Calculated properties

Q: What does PBE0-D3(BJ)//ωB97X-D3(BJ) give for the gas-phase dissociative electron attachment e⁻ + BHI2 → BHI⁻ + I (remark: not checked against measurements)?
A: The thermochemical onset at 0 K is 2.55 eV.

Q: What does ωB97M-V//ωB97X-D3(BJ) give for the gas-phase dissociative electron attachment e⁻ + Ru(acac)(cod) → Ru(acac)⁻ + cod (acac: acetylacetonato, cod: 1,5-cyclooctadiene) (remark: not checked against measurements)?
A: The thermochemical onset at 0 K is 3.14 eV.

Task: estimate the PBE0-D3(BJ)//ωB97X-D3(BJ) result for the gas-phase ion-pair formation e⁻ + NEtMe2 → NMe2⁻ + C2H5⁺ + e⁻ (parent molecule: ethyldimethylamine) (remark: not checked against measurements).
Answer: thermochemical onset at 0 K 10.87 eV

Task: estimate the r2SCAN-D4//ωB97X-D3(BJ) result for the gas-phase dissociative ionization e⁻ + HfCl2(OtBu) → HfCl(OtBu) + Cl⁺ + 2 e⁻ (remark: not checked against measurements; the spin-orbit correction may lower a closed shell slightly too much).
Answer: thermochemical onset at 0 K 18.47 eV

Q: What does PBE0-D3(BJ)//ωB97X-D3(BJ) give for the gas-phase dissociative ionization e⁻ + GaCl2(OtBu) → GaCl(OtBu) + Cl⁺ + 2 e⁻ (remark: not checked against measurements)?
A: The thermochemical onset at 0 K is 17.10 eV.

Task: estimate the CCSD(T)//ωB97X-D3(BJ) result for the dissociative attachment process e + TiH2 → H + TiH⁻ in the gas phase (remark: not checked against measurements).
Answer: thermochemical onset at 0 K 1.96 eV

Task: estimate the r2SCAN-D4//ωB97X-D3(BJ) result for the dissociative attachment process e + InHBr2 → H + InBr2⁻ in the gas phase (remark: not checked against measurements).
Answer: thermochemical onset at 0 K -0.54 eV

Task: estimate the B2GP-PLYP-D3(BJ)//ωB97X-D3(BJ) result for the gas-phase ion-pair formation e⁻ + GaMe2(iBu) → GaMe2⁻ + iBu⁺ (rearranged) + e⁻ (remark: not checked against measurements).
Answer: thermochemical onset at 0 K 8.61 eV

Task: estimate the B2GP-PLYP-D3(BJ)//ωB97X-D3(BJ) result for the gas-phase dissociative ionization e⁻ + TaCl4(OMe) → TaCl4 + OCH3⁺ (rearranged) + 2 e⁻ (remark: not checked against measurements).
Answer: thermochemical onset at 0 K 11.43 eV

Q: What does ωB97M-V//ωB97X-D3(BJ) give for the gas-phase dissociative electron attachment e⁻ + TaI5 → TaI4 + I⁻ (remark: not checked against measurements)?
A: The thermochemical onset at 0 K is -1.26 eV.

Task: estimate the B2GP-PLYP-D3(BJ)//ωB97X-D3(BJ) result for the gas-phase electron-impact dissociative ionization e + PbO2 → PbO⁺ + O + 2e (remark: not checked against measurements).
Answer: thermochemical onset at 0 K 10.93 eV

Q: What does B2GP-PLYP-D3(BJ)//ωB97X-D3(BJ) give for the gas-phase ion-pair formation e⁻ + PbH4 → PbH3⁺ + H⁻ + e⁻ (remark: not checked against measurements)?
A: The thermochemical onset at 0 K is 9.66 eV.